Computed values

With DFT-r2SCAN, we obtain for MoMn3N (space group Pm-3m) an interband contribution to ε_2 at 3 eV of 17 and an interband contribution to ε_2 at 5 eV of 8.4. Calculations on Ta2Ru3 (space group I4/mmm) with DFT-r2SCAN yield an interband contribution to ε_2 at 3 eV of 27 and an interband contribution to ε_2 at 5 eV of 15. With DFT-r2SCAN, we obtain for CaNiAl3 (space group Pnma) an interband contribution to ε_2 at 0.5 eV of 58, an interband contribution to ε_2 at 0.75 eV of 65, an interband contribution to ε_2 at 1 eV of 38, an interband contribution to ε_2 at 1.25 eV of 26, an interband contribution to ε_2 at 1.5 eV of 22 and an interband contribution to ε_2 at 2 eV of 19. Calculations on Sc5AgGa4 (space group P4/mmm) with DFT-r2SCAN yield an interband contribution to ε_2 at 3 eV of 13 and an interband contribution to ε_2 at 5 eV of 8.9. With DFT-r2SCAN, we obtain for Y2Ni4Sn3 (space group Cmce) an interband contribution to ε_2 at 0.5 eV of 74, an interband contribution to ε_2 at 0.75 eV of 50, an interband contribution to ε_2 at 1 eV of 35, an interband contribution to ε_2 at 1.25 eV of 29, an interband contribution to ε_2 at 1.5 eV of 20 and an interband contribution to ε_2 at 2 eV of 14. With DFT-r2SCAN, we obtain for Ti2PdAu (space group P4/mmm) an interband contribution to ε_2 at 3 eV of 12 and an interband contribution to ε_2 at 5 eV of 11. Calculations on Zn2In2Ga15 (space group R-3m) with DFT-r2SCAN yield an interband contribution to ε_2 at 3 eV of 9.5 and an interband contribution to ε_2 at 5 eV of 2.1. With DFT-r2SCAN, we obtain for WPd6Cu (space group P4/mmm) an interband contribution to ε_2 at 0.5 eV of 36, an interband contribution to ε_2 at 0.75 eV of 46, an interband contribution to ε_2 at 1 eV of 55, an interband contribution to ε_2 at 1.25 eV of 60, an interband contribution to ε_2 at 1.5 eV of 48 and an interband contribution to ε_2 at 2 eV of 47. Calculations on Sc2Mg5Zn (space group Amm2) with DFT-r2SCAN yield an interband contribution to ε_2 at 0.5 eV of 70, an interband contribution to ε_2 at 0.75 eV of 46, an interband contribution to ε_2 at 1 eV of 32, an interband contribution to ε_2 at 1.25 eV of 25, an interband contribution to ε_2 at 1.5 eV of 25 and an interband contribution to ε_2 at 2 eV of 17. Calculations on Pd2AgSn8 (space group C2/m) with DFT-r2SCAN yield an interband contribution to ε_2 at 3 eV of 13 and an interband contribution to ε_2 at 5 eV of 5.0. With DFT-r2SCAN, we obtain for RuIr5Ga4 (space group P4/mmm) an interband contribution to ε_2 at 3 eV of 16 and an interband contribution to ε_2 at 5 eV of 7.0. Calculations on Pt5AgGe (space group P4/mmm) with DFT-r2SCAN yield an interband contribution to ε_2 at 3 eV of 12 and an interband contribution to ε_2 at 5 eV of 5.9. Calculations on Ba2Au3Ga4Ge (space group P-4m2) with DFT-r2SCAN yield an interband contribution to ε_2 at 0.5 eV of 82, an interband contribution to ε_2 at 0.75 eV of 67, an interband contribution to ε_2 at 1 eV of 36, an interband contribution to ε_2 at 1.25 eV of 32, an interband contribution to ε_2 at 1.5 eV of 26 and an interband contribution to ε_2 at 2 eV of 17. With DFT-r2SCAN, we obtain for ThIn (space group Pbcm) an interband contribution to ε_2 at 0.5 eV of 70, an interband contribution to ε_2 at 0.75 eV of 50, an interband contribution to ε_2 at 1 eV of 44, an interband contribution to ε_2 at 1.25 eV of 36, an interband contribution to ε_2 at 1.5 eV of 35 and an interband contribution to ε_2 at 2 eV of 27. With DFT-r2SCAN, we obtain for Sr3Au4Ga2 (space group C2/m) an interband contribution to ε_2 at 0.5 eV of 70, an interband contribution to ε_2 at 0.75 eV of 59, an interband contribution to ε_2 at 1 eV of 37, an interband contribution to ε_2 at 1.25 eV of 22, an interband contribution to ε_2 at 1.5 eV of 18 and an interband contribution to ε_2 at 2 eV of 13. Calculations on SrAg8Zn4 (space group I4/mmm) with DFT-r2SCAN yield an interband contribution to ε_2 at 0.5 eV of 105, an interband contribution to ε_2 at 0.75 eV of 56, an interband contribution to ε_2 at 1 eV of 31, an interband contribution to ε_2 at 1.25 eV of 30, an interband contribution to ε_2 at 1.5 eV of 20 and an interband contribution to ε_2 at 2 eV of 10. With DFT-r2SCAN, we obtain for Pt2Sb (space group Aea2) an interband contribution to ε_2 at 3 eV of 15 and an interband contribution to ε_2 at 5 eV of 8.5. Calculations on TaW3Mo4 (space group Pmmm) with DFT-r2SCAN yield an interband contribution to ε_2 at 0.5 eV of 28, an interband contribution to ε_2 at 0.75 eV of 22, an interband contribution to ε_2 at 1 eV of 28, an interband contribution to ε_2 at 1.25 eV of 34, an interband contribution to ε_2 at 1.5 eV of 34 and an interband contribution to ε_2 at 2 eV of 23. With DFT-r2SCAN, we obtain for Zr4InN (space group P2/m) an interband contribution to ε_2 at 3 eV of 14 and an interband contribution to ε_2 at 5 eV of 8.6. With r²SCAN+rVV10, we obtain for Ag3ZrTe4 (space group P-43m) an interband contribution to ε_2 at 0.5 eV of 12, an interband contribution to ε_2 at 0.75 eV of 3.7, an interband contribution to ε_2 at 1 eV of 4.7, an interband contribution to ε_2 at 1.25 eV of 2.9, an interband contribution to ε_2 at 1.5 eV of 1.3 and an interband contribution to ε_2 at 2 eV of 0.11. With DFT-r2SCAN, we obtain for Lu8Te (space group P-62m) an interband contribution to ε_2 at 0.5 eV of 38, an interband contribution to ε_2 at 0.75 eV of 12, an interband contribution to ε_2 at 1 eV of 17, an interband contribution to ε_2 at 1.25 eV of 20, an interband contribution to ε_2 at 1.5 eV of 22 and an interband contribution to ε_2 at 2 eV of 21. With DFT-r2SCAN, we obtain for LaYPd2 (space group P21/m) an interband contribution to ε_2 at 0.5 eV of 49, an interband contribution to ε_2 at 0.75 eV of 37, an interband contribution to ε_2 at 1 eV of 25, an interband contribution to ε_2 at 1.25 eV of 16, an interband contribution to ε_2 at 1.5 eV of 16 and an interband contribution to ε_2 at 2 eV of 16. With DFT-r2SCAN, we obtain for TaMo3BeB3 (space group Amm2) an interband contribution to ε_2 at 0.5 eV of 62, an interband contribution to ε_2 at 0.75 eV of 43, an interband contribution to ε_2 at 1 eV of 30, an interband contribution to ε_2 at 1.25 eV of 26, an interband contribution to ε_2 at 1.5 eV of 22 and an interband contribution to ε_2 at 2 eV of 19. With DFT-r2SCAN, we obtain for PdPtCu4 (space group F-43m) an interband contribution to ε_2 at 0.5 eV of 32, an interband contribution to ε_2 at 0.75 eV of 9.5, an interband contribution to ε_2 at 1 eV of 15, an interband contribution to ε_2 at 1.25 eV of 24, an interband contribution to ε_2 at 1.5 eV of 30 and an interband contribution to ε_2 at 2 eV of 25.